Simulation summary

When tetragonal barium palladium platinum antimonide (Ba2Pd4PtSb3) [P-4m2] is calculated with DFT-r2SCAN, the main component V_zz of the EFG tensor at Pt is 7.09 ×10²¹ V/m² and the (V_xx − V_yy)/V_zz at the Pt site is 0.00.
When tetragonal FePdPtZn intermetallic [I-4m2] is calculated with DFT-r2SCAN, the main component V_zz of the EFG tensor at Pt is 6.72 ×10²¹ V/m² and the (V_xx − V_yy)/V_zz at the Pt site is 0.00.